Compound, Case, Functional, Remark, "Molecular adsorption energy, E(surface + molecule) − E(surface) − E(molecule) [eV]"
methylated a-SiO2 (SiOCH model) with 2.8 Si-CH3 and 1.4 OH per nm², "tricarbonyl(1,3-cyclohexadiene)ruthenium adsorbed on a full inhibitor layer of acetic acid (bound by AcOH + OH* → C2H3O2* + H2O; 0.7 per nm²), A = 1.45 nm² per cell", HSE06-D3(BJ)//r2SCAN+rVV10, not checked against measurements; one patch of a glass that a learned potential made; the slab may have a lower form, -0.66